Simulation summary

Compound; Space group; Theory; Result
C2H8N5O3P; P2_1/c, no. 14; r2SCAN+rVV10; "avg. Bader vol. (C) 4.7 Å^3; avg. Bader vol. (H) 3.4 Å^3; avg. Bader vol. (P) 3.8 Å^3; avg. Bader vol. (O) 18.1 Å^3; avg. Bader vol. (N) 15.4 Å^3"
MoPdAu; I4mm, no. 107; DFT (r2SCAN); "avg. Bader vol. (Mo) 13.9 Å^3; avg. Bader vol. (Pd) 15.6 Å^3; avg. Bader vol. (Au) 17.8 Å^3"
Mg4AgSn; C2/c, no. 15; DFT (r2SCAN); "avg. Bader vol. (Mg) 9.5 Å^3; avg. Bader vol. (Ag) 39.9 Å^3; avg. Bader vol. (Sn) 54.9 Å^3"
Cu2Si; Cm; DFT (r2SCAN); "avg. Bader vol. (Cu) 11.5 Å^3; avg. Bader vol. (Si) 13.4 Å^3"
FePt2Ag; R-3m; DFT (r2SCAN); "avg. Bader vol. (Fe) 10.6 Å^3; avg. Bader vol. (Pt) 17.3 Å^3; avg. Bader vol. (Ag) 15.1 Å^3"
SbAs2P; P4mm; DFT (r2SCAN); "avg. Bader vol. (Sb) 23.2 Å^3; avg. Bader vol. (As) 21.8 Å^3; avg. Bader vol. (P) 21.7 Å^3"
C30H30CoF6N6O2; P-1, no. 2; r2SCAN+rVV10; "avg. Bader vol. (N) 12.5 Å^3; avg. Bader vol. (H) 6.5 Å^3; avg. Bader vol. (Co) 9.2 Å^3; avg. Bader vol. (C) 9.5 Å^3; avg. Bader vol. (O) 14.0 Å^3; avg. Bader vol. (F) 15.4 Å^3"
Sc5TiAl4; P4/mmm; DFT (r2SCAN); "avg. Bader vol. (Sc) 13.0 Å^3; avg. Bader vol. (Ti) 25.6 Å^3; avg. Bader vol. (Al) 26.5 Å^3"